Calculations on Sc6CN2 (100) in C2/m, monoclinic (t_film = 6.9 Å) with HSEsol (remark: doubtful: it includes the strain energy of another functional's geometry) yield a surface formation energy of 1.38 J m-2.

With r2SCAN meta-GGA, we obtain for mitrofanovite Pt3Te4 a DOS within ~0.4 eV of EF of 0.327 states/eV per atom.